Calculated properties

| crystal | space group | case | functional | remark | result |
|---|---|---|---|---|---|
| hydroxylated m-HfO₂(-111) with 2.3 terminal OH, 2.3 bridging OH and 2.3 H₂O per nm² | - | C atom (in C9H17N2Zr; bonded to H, 2 C and Zr; one of 5 alike) of the adsorbed product of the step O-H* + ZrCp(NMe2)3 → O-Zr(C5H5)(NMe2)2* + HNMe2, adsorbate coverage of 0.76 per nm² | HSE06 ΔSCF on r²SCAN+rVV10 geometries | not checked against measurements; the product may have lower forms | shift in C 1s binding energy relative to the C with H, 2 C and Zr neighbours in gaseous ZrCp(NMe2)3 -0.49 eV |
| Mo(110) with half a monolayer of O adsorbed at three-fold hollows in a (2×1) pattern | - | C atom (bonded to 3 H and N; one of 4 alike) of intact adsorbed Hf(NEtMe)4, adsorbate coverage of 0.55 per nm² | RPBE ΔSCF on r²SCAN+rVV10 geometries | not checked against measurements; at best metastable, as a reacted form is lower | core-level C 1s binding-energy shift (relative to C bonded to 3 H and N in gaseous Hf(NEtMe)4, a mean over 4 such atoms, after adding the adsorbate-free surface's work function) -0.83 eV |
| β-Si₃N₄ (0001) facet functionalized with NH₂ at 6.0/nm² and NH at 6.0/nm² | - | C atom (in C6H14O3V; bonded to 3 H and C; one of 4 alike) of the adsorbed product of the step N-H* + VO(OiPr)3 → N-VO(OiPr)2* + iPrOH, adsorbate coverage of 0.67 per nm² | PBEsol ΔSCF on r²SCAN+rVV10 geometries | not checked against measurements; the product may have lower forms | core-level C 1s binding-energy shift (relative to C bonded to 3 H and C in gaseous VO(OiPr)3) -1.10 eV |
| bare α-Al2O3(1-102) | - | C atom (bonded to 3 H and C) of intact adsorbed acetic acid, coverage 0.82 per nm² | PBEsol ΔSCF on r²SCAN+rVV10 geometries | not checked against measurements; at best metastable, as a reacted form is lower | C 1s binding energy shift relative to C bonded to 3 H and C in gas-phase AcOH -1.10 eV |
| OH-terminated amorphous SiO₂ (4.1 OH nm⁻²) | - | C atom (in C7H20NSi, which has no bond to the surface; bonded to 3 H and Si; one of 3 alike) of reacted SiMe3(NEt2) (turned into C7H20NSi (with H from the slab, with no bond to the surface)), adsorbate coverage of 0.69 per nm² | HSE06 ΔSCF on r²SCAN+rVV10 geometries | not checked against measurements; one small patch, and a learned potential made the glass; the surface is metastable, as it has a lower form; other products may be lower | core-level C 1s binding-energy shift (relative to C bonded to 3 H and Si in gaseous SiMe3(NEt2)) 0.49 eV |
| 4H-CSi | #186 | (Cl_C + Sc_Si) complex, 4H polytype, charge +2, on the C site with 4 Si at 1.89 Å and the Si site with 4 C at 1.88 to 1.89 Å, atom: C with 3 Si at 1.82 to 1.86 Å and 1 Sc at 2.06 Å, 2.1 Å from the defect | r²SCAN ΔSCF | such values missed their lab check | C 1s core-level shift relative to the same site in the perfect crystal -0.36 eV; C 1s XPS chemical shift vs. the mean of all carbon sites in the defect-free crystal -0.38 eV; initial-state contribution to the C 1s core-level shift relative to the same site in the perfect crystal -0.27 eV; final-state term of the C 1s CLS (referenced to the equivalent site in the defect-free bulk) -0.09 eV |
| hydroxylated monoclinic ZrO2(-111), with 4.5 bridging OH per nm² | - | C atom (in C9H17N2O3Zr; bonded to 2 H, N and O) of the adsorbed product of the step O-Zr(C5H5)(NMe2)2* + O3 → O-Zr(C5H5)(NMe2)(NMeCH2-OOOH)* (earlier: ZrCp(NMe2)3 binds at O-H and loses NMe2 as HNMe2), coverage 0.75 per nm² | HSE06 ΔSCF on r²SCAN+rVV10 geometries | not checked against measurements; the product may have lower forms | C 1s binding energy shift with respect to C bound to 3 H and one N in gas-phase CpZr(NMe2)3 0.87 eV |
| silicon (100) surface in the 2×1 reconstruction with one hydrogen atom bonded to each dimer atom | - | C atom (in C8H18N2Ni; bonded to 2 N and C) of the adsorbed product of the step Si-H* + Ni(iPr-amd)2 → Si-Ni(iPr-amd)* + HiPr-amd (iPr-amd = N,N'-diisopropylacetamidinato), adsorbate coverage of 0.85 per nm² | PBEsol ΔSCF on r²SCAN+rVV10 geometries | not checked against measurements; the product may have lower forms; less sure, as electrons probably drifted into a level that the hole pulls down | XPS chemical shift of C 1s vs. C bonded to 4 H in CH₄(g) 0.29 eV |
| clean W(110) | - | C atom (in C6H6N; bonded to H and 2 C, and to W of the surface; C-C 1.46 to 1.47 Å, C-surface W 2.18 Å; one of 3 alike) of the adsorbed product of the step aniline → NHPh* + H* (aniline dissociates at a bond to H), adsorbate coverage of 0.88 per nm² | r²SCAN ΔSCF on r²SCAN+rVV10 geometries | not checked against measurements; the product may have lower forms | core-level C 1s binding-energy shift (relative to C bonded to H and 2 C in gaseous aniline, C-C 1.39 to 1.40 Å, after adding the adsorbate-free surface's work function) -1.02 eV; initial-state part of the C 1s shift (relative to C bonded to H and 2 C in gaseous aniline, C-C 1.39 to 1.40 Å, after adding the adsorbate-free surface's work function) 1.73 eV; final-state (screening) part of the C 1s shift (relative to C bonded to H and 2 C in gaseous aniline, C-C 1.39 to 1.40 Å, after adding the adsorbate-free surface's work function) -2.75 eV |
| Ru(0001) slab with H adatoms in threefold fcc sites at full monolayer coverage | - | C atom (bonded to 2 H, O and C; one of 3 alike) of intact adsorbed (3-aminopropyl)triethoxysilane, adsorbate coverage of 0.63 per nm² | RPBE ΔSCF on r²SCAN+rVV10 geometries | not checked against measurements; at best metastable, as a reacted form is lower | core-level C 1s binding-energy shift (relative to C bonded to 2 H, O and C in gaseous APTES, after adding the adsorbate-free surface's work function) -0.57 eV |